Calculations on a Zn atom (bonded to 3 O and 1 H; to 4 O without the defect; 1.68 Å from the defect) at interstitial H (charge -1; as H on metal; nearest metals Zn at 1.6 Å, Zn at 1.7 Å, Ga at 3.7 Å, In at 3.8 Å and Zn at 3.9 Å) in amorphous InGaZnO4 of low density (4.75 g/cm³) with LAK on r2SCAN geometries (remark: such values missed their lab check; a learned potential made the glass; usually not the lowest form at this charge; includes a lasting rearrangement of the glass) yield a quadrupole coupling C_Q of ⁶⁷Zn of 12.9 MHz.